First-principles data

r²SCAN gives La2TiO5 (space group Pnma) a mass density of 5.44 g/cm^3, a ΔE vs. competing phases of -24 meV/atom and an E_coh of 7.02 eV/atom. When La2TiO5 (Pnma) is measured, the density is 5500 kg/m³. r²SCAN gives TiGa (space group Pnma) a mass density of 5.99 g/cm^3, an E_coh of 4.24 eV/atom and a DOS at EF of 0.67 per eV per atom. r2SCAN+rVV10 gives ZnAl4S7 (space group Pmn2_1) a mass density of 2.29 g/cm^3, a ΔE vs. competing phases of 102 meV/atom and an E_coh of 4.32 eV/atom. r2SCAN+rVV10 predicts that CdAlSbTe (space group Pca21) has a mass density of 5.11 g/cm^3, a ΔE vs. competing phases of 10 meV/atom and an E_coh of 2.96 eV/atom. r²SCAN predicts that Li18Ta17ReO36 (space group Amm2) has a mass density of 9.63 g/cm^3 and an E_coh of 6.31 eV/atom. r²SCAN predicts that HfPtZn2 (space group Fm-3m) has a mass density of 13.66 g/cm^3, a ΔE vs. competing phases of 179 meV/atom, an E_coh of 4.26 eV/atom and a DOS at EF of 0.31 per eV per atom. r²SCAN gives TiNb2C2 (space group C2/c) a mass density of 6.64 g/cm^3, a ΔE vs. competing phases of 53 meV/atom, an E_coh of 7.26 eV/atom and a DOS at EF of 0.66 per eV per atom. r²SCAN gives AgPtSbS2 (space group Cmc2_1) a mass density of 7.68 g/cm^3, a ΔE vs. competing phases of -4 meV/atom and an E_coh of 3.78 eV/atom. r²SCAN gives ScCo3Si2 (space group P6/mmm) a mass density of 6.12 g/cm^3, a ΔE vs. competing phases of 32 meV/atom, an E_coh of 5.16 eV/atom and a DOS at EF of 0.41 per eV per atom. r²SCAN gives Bi6NpO12 (space group R-3) a mass density of 9.04 g/cm^3, a ΔE vs. competing phases of -12 meV/atom and an E_coh of 4.44 eV/atom. r²SCAN predicts that C15 GdCo2 has a mass density of 9.74 g/cm^3, a ΔE vs. competing phases of 8 meV/atom, an E_coh of 4.57 eV/atom and a DOS at EF of 1.01 per eV per atom. Experimentally, GdCo2 (Fd-3m) has a density of 9.6 g/cm³. r2SCAN+D4 gives As4Se4 (space group P21/c) a mass density of 4.68 g/cm^3 and a ΔE vs. competing phases of 4 meV/atom. In experiments on it, the density is 4.811 g/cm³ (monoclinic). r²SCAN predicts that CuBiSbAs (space group P4/mmm) has a mass density of 8.40 g/cm^3, a ΔE vs. competing phases of 225 meV/atom, an E_coh of 2.69 eV/atom and a DOS at EF of 0.37 per eV per atom. r²SCAN gives Sr4CuZnW2O12 (space group P4/m) a mass density of 6.95 g/cm^3, a ΔE vs. competing phases of 20 meV/atom and an E_coh of 5.73 eV/atom. r²SCAN gives NaLaP2S6 (space group P-31c) a mass density of 2.63 g/cm^3, a ΔE vs. competing phases of 90 meV/atom and an E_coh of 4.00 eV/atom. r²SCAN gives Gd12Ta3PO28 (space group C2/m) a mass density of 8.32 g/cm^3, a ΔE vs. competing phases of 62 meV/atom and an E_coh of 7.05 eV/atom. B3LYP gives ScZn8In7P8S8 (space group R3m) a mass density of 4.04 g/cm^3 and a ΔE vs. competing phases of 78 meV/atom. r²SCAN predicts that Zr14Al28C35N (space group R3) (nonmagnetic calculation) has a mass density of 4.43 g/cm^3, an E_coh of 6.29 eV/atom and a DOS at EF of 0.084 per eV per atom. r²SCAN predicts that AgMg2AlSe4 (space group Pmn2_1) has a mass density of 4.06 g/cm^3 and an E_coh of 3.61 eV/atom. r²SCAN gives Pb4ZnTiNb2O12 (space group Pm) a mass density of 8.09 g/cm^3, a ΔE vs. competing phases of 32 meV/atom and an E_coh of 5.41 eV/atom. r²SCAN predicts that Hf12Sn3MoO32 (space group C2) has a mass density of 8.84 g/cm^3, a ΔE vs. competing phases of 49 meV/atom and an E_coh of 7.09 eV/atom. GGA-PBEsol gives ScTe (space group P6_3/mmc) a mass density of 5.88 g/cm^3, a ΔE vs. competing phases of 9 meV/atom and a DOS at EF of 0.52 per eV per atom. In experiments on ScTe (hexagonal, P63/mmc), the density is 5.65 g/cm³ (298 K). r2SCAN+rVV10 predicts that CsAsSe3 (space group P2_1/c) has a mass density of 4.36 g/cm^3, a ΔE vs. competing phases of 41 meV/atom and an E_coh of 2.96 eV/atom. GGA-PBEsol predicts that La2Ni (space group Pnma) has a mass density of 7.37 g/cm^3, a ΔE vs. competing phases of 21 meV/atom and a DOS at EF of 0.99 per eV per atom.